First-principles data

O4 Sn1 Ti1 (I4̄m2) by DFT (r2SCAN) -> specific heat c_v at 298 K 0.481 kJ/(kg K)
Li1 Nb3 O8 (C2/c) by DFT (r2SCAN) -> specific heat c_v at 298 K 0.543 kJ/(kg K)
cubic Li3Bi (Fm-3m) by DFT (r2SCAN) -> specific heat c_v at 298 K 0.389 kJ/(kg K)
AgC₃N₂H₆S (P1̄) by r²SCAN+rVV10 -> specific heat c_v at 298 K 0.685 kJ/(kg K)
Ca5 O6 V1 (C2/m) by r²SCAN+U -> specific heat c_v at 298 K 0.714 kJ/(kg K)
Br3 Rh1 (C2/m) by r²SCAN+rVV10 -> specific heat c_v at 298 K 0.276 kJ/(kg K)
Al4 Ba1 Bi2 O12 (I4/m) by DFT (r2SCAN) -> specific heat c_v at 298 K 0.397 kJ/(kg K)
6H-ZnSe (P6₃mc) by DFT (r2SCAN) -> specific heat c_v at 298 K 0.328 kJ/(kg K)
B2 Ca1 O6 Pd1 (R3̄) by DFT (r2SCAN) -> specific heat c_v at 298 K 0.586 kJ/(kg K)
Au1 O2 Rb1 (Cmcm) by DFT (r2SCAN) -> specific heat c_v at 298 K 0.262 kJ/(kg K)
K2 Mo1 S4 (Pnma) by r²SCAN+rVV10 -> specific heat c_v at 298 K 0.524 kJ/(kg K)
Ag1 Ca1 P1 (Pnma) by DFT (r2SCAN) -> specific heat c_v at 298 K 0.393 kJ/(kg K)
Cd3 O2 S1 (Cc) by DFT (r2SCAN) -> specific heat c_v at 298 K 0.328 kJ/(kg K)
C₈H₁₆Au₂N₈Zn (C2/m) by r²SCAN+rVV10 -> specific heat c_v at 298 K 0.571 kJ/(kg K)
beta-Zr₂O(PO₄)₂ by DFT (r2SCAN) -> specific heat c_v at 298 K 0.553 kJ/(kg K)
Rb₃NpO₄(OH)₂·3H₂O (C2/c) by DFT (r2SCAN) -> specific heat c_v at 298 K 0.495 kJ/(kg K)